the reaction CH3CH2OH* → CH2CH2OH* + H* on Mo(110) precovered with 5.3 I per nm², 1.12 nm² cell; rev-vdW-DF2 (remark: this method missed its lab check on clean surfaces' barriers; the layer rearranges into a higher form than its reference, and a lower one may exist; the barrier may be too high, as the path starts above the reactants' lowest state); E_a from the adsorbed reactant: 1.17 eV